DFT results

Q: What does HSE06 give for K-doped, O-deficient tetragonal HfO2 (P42/nmc) with K on 6.25% of cation sites and compensating vacancies on 4.69% of O sites (stress-free, one quasi-random Hf30K2O61 cell) (remark: not checked against measurements; the tetragonal cell is distorted, and is tetragonal only on average; the cell is held, and may deform if free)?
A: The average ion-clamped dielectric constant ε_∞ is 4.28.

Q: What does HSE06 give for polar orthorhombic (Pca21) ZrO2 with Ba on 3.12% of the cation sites and Mo on 3.12% of the cation sites (stress-free, one quasi-random Zr30BaMoO64 cell) (remark: not checked against measurements)?
A: The average ion-clamped dielectric constant ε_∞ is 4.68.

Task: estimate the r2SCAN result for V/N co-substituted polar orthorhombic HfO2, V at 12.5% of the cation sublattice and N at 6.25% of the anion sublattice (stress-free, one quasi-random Hf28V4O60N4 cell) (remark: not checked against measurements).
Answer: average ion-clamped dielectric constant ε_∞ 5.06

Q: What does LDA give for P21/c-phase Hf0.5Zr0.5O2 with 12.5% of the cation sites taken by Gd and 6.25% of the anion sites taken by F (stress-free, one quasi-random Hf14Zr14Gd4O60F4 cell) (remark: not checked against measurements)?
A: The average ion-clamped dielectric constant ε_∞ is 4.91.